First-principles data

1. Ba3Cu6SiGe2 (C2/m): DFT (PBEsol) volume 21.1 Å³/atom
2. SnSr2Sb2 (Immm, no. 71): PET-OMAD-S (machine-learned potential) volume 31.4 Å³/atom
3. Ni2CoTi (P4/mmm, no. 123), biaxial ε∥ = +2%, (001) plane: mBEEF volume 11.5 Å³/atom
4. CuMn3 (Pmmn, no. 59), -1.5% axial strain in the [001] direction: DFT (PBEsol) (remark: doubtful) volume 10.6 Å³/atom